Computed values

Task: estimate the HSE06 on r2SCAN geometries result for an O atom (bonded to 3 In; 3.49 Å from the defect) at interstitial H (charge +1; as a hydroxyl; nearest metals Ga at 2.4 Å, In at 2.6 Å, In at 2.6 Å, In at 2.9 Å and In at 3.2 Å) in a-InGaO (In:Ga = 1:1) (remark: such values missed their lab check; a learned potential made the glass).
Answer: C_Q (e²qQ/h) of ¹⁷O 5.02 MHz